HSE06 predicts that Rb2TeO2F4 (space group I4/m) has a ΔEf of -2.11 eV/atom.
mBJ gives Bi substituting for Cu in delafossite ScCuO2 (space group R-3m) (1 in 7) a net spin magnetic moment per cell of 2 μ_B.
LDA gives a nanosheet of ZrSn2S6 (space group P-31m) (3-layer slab) an ionization energy of 6.90 eV.
HSE12 predicts that a Ta7V6(10-11) slab (space group R-3m) (8.6 Å thick film) has an electronic density of states near the Fermi level (within about 0.2 eV) of 0.598 states/eV per atom.
PBEsol gives V3Rh2Pt3 (space group Pm) an atomic volume of 13.7 Å³/atom.
PET-OMat-S (machine-learned potential) predicts that an AuSn2Bi(11-20) slab (space group R-3m) (8.5 Å thick film) has a surface energy σ of 0.42 J m⁻².
PBEsol predicts that an Y2RhZn6(11-20) slab (space group P-3m1) (5.6 Å thick film) has a theoretical band gap of 0.00 eV.
PET-OMat-S (machine-learned potential) predicts that a RhPt2Zn3(110) slab (space group P4/mmm) (10.7 Å thick film) has a surface energy σ of 1.30 J m⁻².